GFN1-xTB (tight binding) run on trigonal NbWS3Se [P3m1] finished: elastic stiffness constant C33 = 91.56 GPa, elastic stiffness constant C44 = 3.92 GPa, ν (Hill average) = 0.339
PBE run on monoclinic In5Fe2Ti4 [P2/m] finished: largest single-site spin moment (m_max) = 0.000 μB
LAK run on M'-lutetium tantalate [P2/c], +1.5% [010] uniaxial strain finished: calculated bandgap = 4.84 eV
PET-OMAD-S (machine-learned potential) run on HfZrNbN3 [P-3m1] finished: cell volume per atom = 11.2 Å³ per atom
rVV10 run on monoclinic zirconium trisulfide [P2_1/m], biaxial ε∥ = -2%, (001) plane (remark: without LO-TO splitting) finished: highest Γ-point phonon frequency = 496 cm-1; vs observed: unstrained ZrS3 (ZrSe3 type, P21/m): highest zone-centre phonon = 530 cm⁻¹ (Ag mode, S-S pair stretch, Raman)
HSE06@PBE run on trigonal Nb2TaNa3O9 [P-3m1], biaxial ε∥ = +1%, (0001) plane finished: calculated lowest direct bandgap = 3.808 eV
LDA run on trigonal MgCdSSe [P3m1], biaxial ε∥ = +0.5%, (11-20) plane finished: directional harmonic mean hole mass ⟨1/mh*⟩⁻¹ = 0.357 m_e
HSE06 run on trigonal GaIn3N4 [P3m1], -1.6% [0001] uniaxial strain finished: calculated lowest direct bandgap = 0.929 eV
LDA run on LaTi2BiO6 [R32], +1.6% biaxial strain in the (0001) plane, other dimensions held finished: DOS within ~0.2 eV of EF = 0.417 states/eV per atom
PBE run on rhombohedral AlFeLa2O6 [R-3] (remark: doubtful: it includes the strain energy of another functional's geometry) finished: formation energy from the elements = -2.83 eV per atom
LDA run on InGaO3 [Cm], +1% uniaxial strain along [001] finished: directional harmonic mean hole mass ⟨1/mh*⟩⁻¹ = 1.843 m_e, strain energy = 0.588 meV atom⁻¹, uniaxial stress (tension positive) = 1.571 GPa
PBE+U run on RbNa2Ni3F9 [P63/mmc] finished: formation energy from the elements = -2.57 eV per atom
r2SCAN+SOC run on trigonal Mo4ZrHfN6 [P312], biaxial ε∥ = +0.5%, (0001) plane finished: DOS within ~0.4 eV of EF = 0.302 states/eV per atom
PBE run on orthorhombic ZnK4Sb2 [C222_1] finished: calculated bandgap = 0.99 eV
TPSS run on 2H-copper aluminum oxide [P6_3/mmc] finished: calculated lowest direct bandgap = 2.596 eV
PBE run on CsBiF6 [R-3], -1% biaxial strain in the (0001) plane finished: ε⊥ (normal to the (0001) plane) = 0.383 %